| Crystal | Space group | Case | Method | Result |
|---|---|---|---|---|
| SnTiS₄ | Imma | -1% uniaxial deformation along [100] | PET-OMAD-S (machine-learned potential) | volume per atom 20.9 A^3/atom |
| VTaS₅ | I4mm | - | DFT-PBE | cell parameter a 6.320 angstrom; c lattice constant 11.17 angstrom; crystallographic density Dx 2.919 g/cc; mean distance to the closest neighbouring atom 2.236 angstrom; shortest bond length from Ta to its first coordination sphere 2.263 angstrom; longest Ta–X distance (X = first-shell neighbor) 2.358 angstrom |
| lonsdaleite-type elemental tin | - | starting from the P63/mmc structure | WC | DOS within ~0.2 eV of EF 0.055 states/eV per atom |
| Sb₂PCl | P3m1 | - | DFT-PBEsol | volume per atom 24.7 A^3/atom |